{"compound": "cubic GaP", "system": "H interstitial defect (H_i), defect charge -1, point group C3v", "method": "DFT-r2SCAN", "H–Ga bond length at the defect (64-site supercell, single k-point) [Å]": 1.705, "net spin magnetic moment [μB]": 0}